First-principles data

According to hybrid DFT (HSE06), full-Heusler TaFe2Al [Fm-3m] has a calculated smallest valence-to-conduction band gap at the same k-point of 1.789 eV.
According to LDA (VWN), a sheet of SnPtS2Se2 has a calculated smallest valence-to-conduction band gap at the same k-point of 1.426 eV.
At the rev-vdW-DF2 level, tetragonal MgSn₅O₆ [P4mm] (+3% (001) biaxial strain) shows a calculated smallest valence-to-conduction band gap at the same k-point of 1.536 eV.
At the HSE06@PBE level, tetragonal HfSnO₄ [P4/mmm] (at p = 4 GPa) shows a calculated smallest valence-to-conduction band gap at the same k-point of 2.640 eV.
According to HSE06@PBE, tetragonal NaAlTe₂ [I4/mcm] (-1% (001) biaxial strain) has a calculated smallest valence-to-conduction band gap at the same k-point of 1.907 eV.
At the DFT (PBE) level, ScYAl2O6 [P4/mmm] shows a calculated smallest valence-to-conduction band gap at the same k-point of 2.504 eV.
At the DFT (LDA) level, a 2D slab of GeSe (isotropic in-plane strain of +0.75%) shows a calculated smallest valence-to-conduction band gap at the same k-point of 0.794 eV.
According to DFT (r2SCAN), cubic ordered AgTa₀.₅Nb₀.₅O₃ [Fm-3m] has a calculated smallest valence-to-conduction band gap at the same k-point of 2.072 eV.
According to DFT (r2SCAN), LaScB2O6 [R-3] (-0.75% uniaxial strain along [11-20]) has a calculated smallest valence-to-conduction band gap at the same k-point of 5.311 eV.
At the DFT (PBE) level, orthorhombic ordered Ca₀.₅Sr₀.₅TiO₃ [Amm2] shows a calculated smallest valence-to-conduction band gap at the same k-point of 2.475 eV.
At the GW (G0W0 from PBE) level, monoclinic HfTi₂SiO₈ [Pm] (uniaxial [010] strain of +3%) shows a calculated smallest valence-to-conduction band gap at the same k-point of 3.467 eV.
At the PBE0@PBE level, monoclinic YGaAl₄N₆ [Cm] shows a calculated smallest valence-to-conduction band gap at the same k-point of 4.791 eV.
At the rev-vdW-DF2 level, a sheet of ZrSn2SSe5 shows a calculated smallest valence-to-conduction band gap at the same k-point of 0.621 eV.
At the DFT (PBEsol) level, orthorhombic ordered Sn₀.₂₅Si₀.₇₅ [Pmn2₁] shows a calculated smallest valence-to-conduction band gap at the same k-point of 0.149 eV.
According to hybrid DFT (HSE06), triclinic ScInSnSiO₇ [P1] has a calculated smallest valence-to-conduction band gap at the same k-point of 4.659 eV.
At the r²SCANh level, Sr2TiSnO6 [I4/m] shows a calculated smallest valence-to-conduction band gap at the same k-point of 4.448 eV.